First-principles data

non-crystalline SiO2 with 4.1 surface OH groups per square nanometer, (benzene)(1,3-cyclohexadiene)ruthenium adsorbed on a full inhibitor layer of bis(dimethylamino)dimethylsilane (bound by SiMe2(NMe2)2 + H* → SiC4H12N* + C2H7N; 2.1 per nm²), cell footprint 1.45 nm² by optB88-vdW//r2SCAN+rVV10 (remark: not checked against measurements; one patch of a glass that a learned potential made; the slab has a lower form) → molecular adsorption energy, E(surface + molecule) − E(surface) − E(molecule) -1.03 eV
In2O3 with an amorphous structure, In atom (bonded to 5 O at 2.06 to 2.47 Å), pristine structure from quench run 3 by LAK on r2SCAN geometries (remark: such values missed their lab check, which had only other elements; a learned potential made the glass; the sign means little, as η is near 1) → quadrupole coupling constant C_Q of ¹¹⁵In -221 MHz
a-InGaZnO4, surface OH number density = 6.9 per nm², etch step *Ga + *OH + HF(g) + HF(g) → *Ga-F + HF(g) + H2O(g) (HF turning OH into H2O, with a second HF as the proton's relay, with its F going to Ga), simulation cell with a 1.16 nm² cross-section parallel to the surface by ωB97M-V//r2SCAN+rVV10 (remark: not checked against measurements; a barrierless path may exist; a higher saddle may lie on the way; one patch of a glass that a learned potential made; the product is barely a minimum; the saddle covers only a later part of the step; the saddle covers only part of the step; the surface is metastable, as it has a lower form) → transition-state energy relative to the adsorbed products 0.02 eV
the reaction BCl* → B* + Cl* on Rh(111) by RPBE//rev-vdW-DF2 (remark: not checked against measurements) → reaction energy relative to isolated adsorbed species, without coadsorbate interactions 0.61 eV
reaction SiClI2* → SiClI* + I* on Si-terminated ZrSi2(021) (axes c < a < b) by optB88-vdW//rev-vdW-DF2 (remark: not checked against measurements) → reaction energy relative to isolated adsorbed species, without coadsorbate interactions -0.86 eV
monoclinic gallium oxide, antimony-on-gallium substitution (Sb_Ga), energetically preferred configuration in each charge state by r²SCAN (remark: not checked against measurements) → min eig(P_ij), elastic dipole tensor, q = +2, E_F − E_VBM = 0 (positive for expansion) 4.0 eV, intermediate principal value of the elastic dipole tensor (positive = expansive) for charge state +2, Fermi level at the VBM 7.7 eV, highest principal component of the elastic dipole tensor, P_max (charge state +2, Fermi level at the valence band maximum, positive for expansion of the host) 7.9 eV
rhombohedral aluminum fluoride, lanthanum-on-aluminum substitution (La_Al) by r²SCAN → minimum La–F interatomic distance in charge state +1 2.22 Å, La displacement from the ideal lattice site, charge state +1 0.35 Å, minimum La–F interatomic distance in charge state 0 2.23 Å, La displacement from the ideal lattice site, charge state 0 0.25 Å
amorphous 2:3:1 indium-gallium-zinc oxide, O atom (bonded to 2 In, 1 Ga and 1 Zn; 3.72 Å from the defect) at an O vacancy holding two H (charge +2; as one H on metal and a hydroxyl; the missing O was bonded to 2 In, 1 Ga and 1 Zn; nearest metals Ga at 1.8 Å, In at 2.2 Å, Zn at 2.5 Å, In at 2.5 Å and In at 3.6 Å) by HSE06 on r2SCAN geometries (remark: such values missed their lab check; a learned potential made the glass) → C_Q(¹⁷O) 3.32 MHz
the gas-phase dissociative ionization e⁻ + ReCl4 → ReCl3 + Cl⁺ + 2 e⁻ by B2GP-PLYP-D3(BJ)//ωB97X-D3(BJ) (remark: not checked against measurements) → thermodynamic energy threshold E_thr at 0 K 16.22 eV
HfZrO4 (space group P-1), As on O's site, an ordered alloy, on the 2i site with 1 Hf + 2 Zr + 1 O neighbours at a mean 2.20 Å by r2SCAN with HSE06 band edges (remark: such peaks were too low in GaN; this method missed its lab check on levels) → PL band maximum ħω_max for radiative capture of a VBM hole in charge state -1 2.40 eV
Ga silicate Ga-O scission by HF2⁻ (Ga(OH)2(H2O)-OSi(OH)3 cluster, aqueous phase), explicit solvation by 3 further H2O, 1 mol dm⁻³ etchant, mechanism in which the metal first coordinates the new ligand by LC-ωPBE-D3(BJ)/SMD//B3LYP-D4 (remark: this method missed its lab check; the change with temperature is unreliable; the metal has fewer neighbors than in many solids, so may react far more easily than its film; the metal may hold too few waters; ωB97M-V's barriers on metals are below measured ones; forms with a further bridge, which can be much lower, were left out) → log10 of the Eyring rate constant per bond (s⁻¹) at 80 °C and 1 M etchant 7.7
bimolecular gas-phase addition step BH3 + MoO2Cl2 → MoH(O)(BH2O)Cl2 by ωB97X-D3(BJ) → reaction entropy change ΔS at 298 K and a pressure of 1 bar -129.3 J/(mol K), zero-point energy correction to the reaction enthalpy 10.6 kJ/mol
adsorbate-free Si(100)-p(2×2), buckled dimers, etch step (*Si)2(*SiBr)SiBr → the surface without it + SiBr2(g) (SiBr2 leaving, with its neighbour's Br; once the site has reacted with 1 Br2), simulation cell with a 1.18 nm² cross-section parallel to the surface by rev-vdW-DF2//r2SCAN+rVV10 (remark: r2SCAN+rVV10 missed its lab check on desorption; for the first to leave a perfect terrace) → reaction energy to the separated products 4.82 eV, E_des of the gaseous product 2.35 eV
In-doped wurtzite AlN with In on 41.7% of cation sites, zero stress, one Al28In20N48 special quasirandom structure (SQS) by LDA → basal-plane static dielectric constant at fixed strain 9.77, κ_33 (static, fixed strain) 11.10
a free-standing (101) film of 4 cation layers cut from polar orthorhombic (Pca21) ZrO2, polar axis c, 1×2 cell, with 1 × (O²⁻ added on the positive face and O²⁻ taken off on the negative face) per 74 Å² cell by r2SCAN+rVV10 (remark: not checked against measurements; it may have no barrier to the lower form; only metastable) → mean bond length of oxygen with 2 cation neighbours on the negatively polarised face 2.02 Å, mean atoms-in-molecules (AIM) charge per O atom bonded to 2 cations at the negative (P−) polar face -1.26 e, mean bond length of oxygen with 3 cation neighbours on the negatively polarised face 2.14 Å, mean atoms-in-molecules (AIM) charge per O atom bonded to 3 cations at the negative (P−) polar face -1.31 e
Co_5 cluster on the clean TiN(100) surface, most stable configuration found, no reaction with the surface by r2SCAN+rVV10 (remark: this method missed its lab check; the reference is hcp Co, though this method puts fcc lower) → energy per atom above the bulk-metal reference 1.39 eV